{"formula": "C10H19Cl2N5O2", "sg": "P-1", "xc": "r2SCAN+rVV10", "V/N [Å^3/atom]": 9.1}
{"formula": "Co1 Ir5 V4", "sg": "P4/mmm", "xc": "r2SCAN meta-GGA", "D(EF) [per eV per atom]": 0.97}
{"formula": "FeVF6", "sg": "R-3", "xc": "r2SCAN+U", "saturation magnetic polarisation Js [T]": 0.35}
{"formula": "Ti1 V1 W1", "sg": "Imma", "xc": "r2SCAN meta-GGA", "DOS(EF) (with SOC) [per eV per atom]": 1.32, "SOC-corrected cohesive energy [eV per atom]": 5.60}
{"formula": "Ca2 Pd9 Sr1", "sg": "R-3m", "xc": "r2SCAN meta-GGA", "Bader partial charge averaged over Sr sites [e]": 1.42, "Bader partial charge averaged over Ca sites [e]": 1.39, "Bader partial charge averaged over Pd sites [e]": -0.47}
{"formula": "Ca2 Cr1 O6 V1", "sg": "P21/c", "xc": "r2SCAN+U", "V/N [Å^3/atom]": 10.6}
{"formula": "RhPt2B", "sg": "Pmmn", "xc": "r2SCAN meta-GGA", "interband ε2 averaged over 800–2500 nm": 62}
{"formula": "CaNiPtSi2", "sg": "I-4m2", "xc": "r2SCAN meta-GGA", "ε2 at 0.5 eV excluding the intraband (Drude) term": 68, "ε2 at 0.75 eV excluding the intraband (Drude) term": 53, "ε2 at 1 eV excluding the intraband (Drude) term": 32, "ε2 at 1.25 eV excluding the intraband (Drude) term": 18, "ε2 at 1.5 eV excluding the intraband (Drude) term": 13, "ε2 at 2 eV excluding the intraband (Drude) term": 8.1}
{"formula": "Ba1 Cl6 Li1 Y1", "sg": "P-31c", "xc": "r2SCAN+rVV10 shifted to the HSE06 gap", "long-wavelength refractive index": 1.69, "optical dielectric constant": 2.86, "n(589 nm)": 1.71, "long-wavelength refractive-index anisotropy": 0.003, "birefringence at a wavelength of 589 nm": 0.003, "V-number": 43}
{"formula": "Cl2 F5 Mn2 Tl3", "sg": "I4/mmm", "xc": "r2SCAN+U+rVV10", "me* in the ab plane [m_e]": 0.76, "c-axis electron effective mass [m_e]": 0.40}
{"formula": "Er2 Na3 O6 Tm1", "sg": "C2/m", "xc": "r2SCAN meta-GGA", "remark": "4f levels left out", "hull distance [meV per atom]": 5, "volumetric mass density [g cm⁻³]": 6.95}
{"formula": "Ce1 K1 O6 V1 W1", "sg": "Cm", "xc": "r2SCAN+U", "electron m* (∥ b) [m_e]": 0.96, "c-axis electron effective mass [m_e]": 1.3}
{"formula": "Na3LiRuO5", "sg": "P-1", "xc": "r2SCAN meta-GGA", "effective mass of electrons in the [1−10] direction [m_e]": 4.0, "electron effective mass me* at 8° from the (001) normal [m_e]": 29}
{"formula": "Ag1 Ca6 Ir2", "sg": "Immm", "xc": "r2SCAN meta-GGA", "optical absorption per unit volume of a small spherical particle in water between 400 and 700 nm [μm²/μm³]": 28, "optical absorption per unit volume of a small spherical particle in water between 700 and 1350 nm [μm²/μm³]": 6.8}
{"formula": "Mo1 S6 W2", "sg": "P-6m2", "xc": "r2SCAN+rVV10", "mean Bader basin volume V_Bader of W [Å^3]": 12.7, "mean Bader basin volume V_Bader of Mo [Å^3]": 12.3, "mean Bader basin volume V_Bader of S [Å^3]": 21.7}
{"formula": "ordered Zr2Ga0.5Al0.5", "sg": "P4/mcc", "xc": "r2SCAN meta-GGA", "plasma energy [eV]": 3.61, "Fermi velocity vF (rms) [×10⁵ m/s]": 3.52, "figure of merit ρ0λ [×10⁻¹⁶ Ω m²]": 14.3, "minimum plasma energy ħω_p [eV]": 3.18, "largest intraband plasma frequency [eV]": 4.33, "best-axis ρλ [×10⁻¹⁶ Ω m²]": 10.5}
{"formula": "ordered Mg1.5Zn0.5Ga", "sg": "Cmmm", "xc": "r2SCAN meta-GGA", "formation energy [eV per atom]": -0.10}
{"formula": "Rh2 Sn1 Y2", "sg": "C2/c", "xc": "r2SCAN meta-GGA", "interband ε2 averaged over 800–2500 nm": 35}
{"formula": "Au1 I7", "sg": "P-1", "xc": "r2SCAN+rVV10 shifted to the HSE06 gap", "long-wavelength refractive index": 3.18, "optical dielectric constant": 10.1, "n(589 nm)": 2.87, "long-wavelength refractive-index anisotropy": 1.204, "birefringence at a wavelength of 589 nm": 2.216, "lowest photon energy with direct absorption coefficient α_dir ≥ 1 μm⁻¹ [eV]": 1.09}
{"formula": "Sb3 Sn1 Te4 Y8", "sg": "R-3m", "xc": "r2SCAN+rVV10", "V/N [Å^3/atom]": 29.4}
{"formula": "Yb4Bi3", "sg": "I-43d", "xc": "r2SCAN+rVV10", "volumetric mass density [g cm⁻³]": 10.5}
{"formula": "Au1 Cu1 La1", "sg": "P-6m2", "xc": "r2SCAN meta-GGA", "La 5d PDOS per atom integrated over occupied states": 2.2, "DOS-weighted average of E − EF over occupied La 5d states [eV]": -2.52, "La 4f PDOS per atom integrated over occupied states": 0.2, "DOS-weighted average of E − EF over occupied La 4f states [eV]": -2.19, "Cu 3d PDOS per atom integrated over occupied states": 9.7, "DOS-weighted average of E − EF over occupied Cu 3d states [eV]": -2.84}
{"formula": "Au1 Rh1 Ti1 Zn1", "sg": "P4mm", "xc": "r2SCAN meta-GGA", "electric field gradient Vzz at Zn [×10²¹ V/m²]": -0.30, "ηQ(Zn)": 0.00, "Zn NQCC (absolute value) [MHz]": 0.893, "max. NQR freq. (Zn) [MHz]": 0.268}
{"formula": "Ag3 Au2 Sr2", "sg": "C2/m", "xc": "r2SCAN meta-GGA", "compression modulus [GPa]": 59}
{"formula": "LiTlS2", "sg": "I-42d", "xc": "r2SCAN shifted to the HSE06 gap", "calculated energy difference ΔE (absorption onset minus band gap) [eV]": 0.02, "lowest photon energy with direct absorption coefficient α_dir ≥ 10 μm⁻¹ [eV]": 2.79, "α at 589 nm (direct transitions only) [per μm]": 0.00, "limiting efficiency of a 0.5-micrometre-thick solar cell based on the direct absorption spectrum [%]": 18.4}
{"formula": "Ge1 Sc1 Y1", "sg": "I4/mmm", "xc": "r2SCAN meta-GGA", "rigidity modulus [GPa]": 54.4, "modulus of elasticity [GPa]": 132, "lateral contraction ratio ν": 0.21, "volumetric mass density [g cm⁻³]": 4.91, "bulk modulus −V(∂P/∂V) [GPa]": 75.9, "universal anisotropy index A^U": 0.17}
{"formula": "Cu1 Mg1 P1", "sg": "Pnma", "xc": "r2SCAN meta-GGA", "ratio of bulk modulus to shear modulus": 1.83, "speed of longitudinal sound waves [km s⁻¹]": 6.25, "transverse speed of sound [km s⁻¹]": 3.51, "mean sound velocity vm [km s⁻¹]": 3.91, "Debye temperature [K]": 475, "amorphous limit of the lattice thermal conductivity [W/m-K]": 1.2}
{"formula": "Co(HSeO3)2·2H2O", "sg": "P21/c", "xc": "r2SCAN+U+rVV10", "net magnetic moment μ [μ_B/atom]": 0.18}
{"formula": "Ge1 W1 Zr1", "sg": "Pnma", "xc": "r2SCAN meta-GGA", "electric field gradient Vzz at Ge [×10²¹ V/m²]": -2.41, "ηQ(Ge)": 0.54, "Ge NQCC (absolute value) [MHz]": 11.4, "max. NQR freq. (Ge) [MHz]": 1.86}
{"formula": "P1 Se4 Y1", "sg": "P-1", "xc": "HSE06 hybrid DFT", "calculated bandgap energy [eV]": 1.99}
{"formula": "K1 La1 S4 Si1", "sg": "P21", "xc": "r2SCAN+rVV10", "V/N [Å^3/atom]": 25.4}
{"formula": "C14H13N2O6V", "sg": "P-1", "xc": "r2SCAN+rVV10", "C 2p PDOS per atom integrated over occupied states": 2.6, "normalized first moment of the occupied C 2p projected density of states about the VBM [eV]": -5.46, "O 2p PDOS per atom integrated over occupied states": 4.4, "normalized first moment of the occupied O 2p projected density of states about the VBM [eV]": -4.71}